{"compound": "NiCu4", "space_group": "C2/m", "system": "+1.5% biaxial strain in the (001) plane", "method": "PBE", "density of states N(E) averaged over approximately EF ± 0.2 eV [states/eV per atom]": 0.477, "strain energy [meV per atom]": 2.656, "mean biaxial stress (tension positive) [GPa]": 2.392}
{"compound": "RuCu", "space_group": "R-3m", "method": "PBE", "density of states N(E) averaged over approximately EF ± 0.2 eV [states/eV per atom]": 1.189, "Fermi velocity averaged over the Fermi surface [10⁵ m/s]": 3.827}
{"compound": "BaSrCd4Si4", "space_group": "#8", "system": "+3% biaxial strain in the (001) plane, other dimensions held", "method": "PBEsol", "remark": "doubtful", "density of states N(E) averaged over approximately EF ± 0.2 eV [states/eV per atom]": 0.334}
{"compound": "Hf2ZrSi2N5", "space_group": "#139", "method": "PBE", "density of states N(E) averaged over approximately EF ± 0.2 eV [states/eV per atom]": 0.344}
{"compound": "CsLiCu2Cl6", "space_group": "#119", "system": "at 1.5 GPa", "method": "PBE+D3(BJ)", "density of states N(E) averaged over approximately EF ± 0.2 eV [states/eV per atom]": 0.188}
{"compound": "RhRu2Ni", "space_group": "P3m1", "method": "LDA (VWN)", "density of states N(E) averaged over approximately EF ± 0.2 eV [states/eV per atom]": 1.236, "Fermi velocity averaged over the Fermi surface [10⁵ m/s]": 3.304}
{"compound": "rock-salt ScN", "system": "-2.4% uniaxial strain along [110], other dimensions held", "method": "PBEsol", "density of states N(E) averaged over approximately EF ± 0.2 eV [states/eV per atom]": 0.033, "strain energy [meV per atom]": 9.786, "uniaxial stress (+ tensile, − compressive) [GPa]": -11.34}
{"compound": "MnP-type PdSi", "space_group": "#62", "system": "+2.4% biaxial strain in the (010) plane, other dimensions held", "method": "r2SCAN", "density of states N(E) averaged over approximately EF ± 0.2 eV [states/eV per atom]": 0.252}
{"compound": "PdPtSi2", "space_group": "#31", "system": "+3% biaxial strain in the (001) plane, other dimensions held", "method": "r2SCAN", "density of states N(E) averaged over approximately EF ± 0.2 eV [states/eV per atom]": 0.252, "strain energy [meV per atom]": 29.40, "mean biaxial stress (tension positive) [GPa]": 9.755}
{"compound": "VTa2C3", "space_group": "#164", "method": "PBE", "density of states N(E) averaged over approximately EF ± 0.2 eV [states/eV per atom]": 0.422}
{"compound": "A15 Ti3Ir", "space_group": "Pm-3n", "system": "-1% biaxial strain in the (111) plane", "method": "r2SCAN", "density of states N(E) averaged over approximately EF ± 0.2 eV [states/eV per atom]": 1.179, "strain energy [meV per atom]": -0.829, "mean biaxial stress (tension positive) [GPa]": -0.396}
{"compound": "Ni4In3Al3", "space_group": "#10", "system": "+1.2% uniaxial strain along [100]", "method": "PBE", "density of states N(E) averaged over approximately EF ± 0.2 eV [states/eV per atom]": 0.312, "uniaxial stress (+ tensile, − compressive) [GPa]": 2.037}